DFT results

MACE-MPA-0 (machine-learned potential) gives Fe3CoB4 [Imm2] (+1% uniaxial strain along [100]) an E_strained − E_unstrained of 0.586 meV/atom and a uniaxial stress (tension positive) of 2.432 GPa.